## BaMgPF in P4/nmm
r2SCAN results
conduction-band effective mass: 0.55 m0

## AgPH2S4 in P1, triclinic
r2SCAN results
conduction-band effective mass: 1.80 m0

## ZnCaSi3O8 in P-1, triclinic
r2SCAN results
conduction-band effective mass: 0.50 m0

## Mo3NaFr2F12 in R-3m, rhombohedral
r2SCAN+U results
conduction-band effective mass: 0.60 m0

## KCrSe2 in R-3m
r2SCAN results
conduction-band effective mass: 0.52 m0

## WNbRbO6 in Imma, orthorhombic
r2SCAN results
conduction-band effective mass: 1.00 m0

## NaFeHfS3 in P-1
r2SCAN results
conduction-band effective mass: 1.00 m0

## MgCrN2 in P63/mmc
r2SCAN results
conduction-band effective mass: 2.00 m0

## C10H18FNO3 in P21
r2SCAN+rVV10 results
conduction-band effective mass: 1.30 m0

## AlIn2Sb3 in I-4m2, tetragonal
r2SCAN+rVV10 results
conduction-band effective mass: 0.06 m0

## NiCu2O4 in C2/c, monoclinic
r2SCAN+U results
conduction-band effective mass: 5.20 m0

## H2ClI in Cm, monoclinic
r2SCAN+rVV10 results
conduction-band effective mass: 0.69 m0

## Zr3Pt3Sb4 in I-43d
r2SCAN results
conduction-band effective mass: 0.62 m0

## Cs2SrU2S7 in I4/mmm
r2SCAN+rVV10 results
conduction-band effective mass: 7.20 m0

## lead sulfide (PbS) in P21/m, monoclinic
r2SCAN+rVV10 results
conduction-band effective mass: 0.28 m0
experiment: PbS (halite, Fm-3m): electron mass 0.16 m_e

## C14H22Cd2N6O12 in P-1, triclinic
r2SCAN+rVV10 results
conduction-band effective mass: 29.00 m0